DFT results

Q: What does GGA-PBEsol give for the (100) surface of PdZrSb2 (P4/nmm) (6.3 Å film)?
A: The surface energy is 1.1 J/m2.